Simulation summary

Task: estimate the DFT-HSE06 result for a N–vacancy defect pair (N_O–V_In) in indium gallium zinc oxide (space group No. 10) (cation-ordered supercell, global-minimum configuration found per charge state) (remark: depends on the cell's size; not checked against measurements).
Answer: P_min (q = +2, EF at VBM), lowest principal value of the elastic dipole tensor Pij (P > 0 for expansion) -0.3 eV, middle of the three eigenvalues of the elastic dipole P, charge state q = +2, Fermi level pinned at the VBM, P > 0 for expansion 12.4 eV and maximum eigenvalue of the elastic dipole tensor Pij for q = +2 and EF = E_VBM (positive = expansive) 26.7 eV

Q: What does transition-state theory on optB88-vdW//r2SCAN+rVV10 give for the reaction Hf(OiPr)4 → Hf(OiPr)3* + OiPr* (Hf(OiPr)4 = tetraisopropoxohafnium) on bare TiN(100) (1.78 nm² cell, gas at 10 Pa) (remark: r2SCAN+rVV10 missed its lab check on sticking probabilities; the product can fall back, so it assumes a further step that takes 1 s; with estimated vibrations)?
A: The log10 of the site-normalized net reaction rate in s⁻¹ at 150 °C, with competing channels neglected is -14.8, the log10 of the site-normalized net reaction rate in s⁻¹ at 250 °C, with competing channels neglected is -12.1, the log10 of the site-normalized net reaction rate in s⁻¹ at 350 °C, with competing channels neglected is -10.2 and the log10 of the site-normalized net reaction rate in s⁻¹ at 450 °C, with competing channels neglected is -8.8.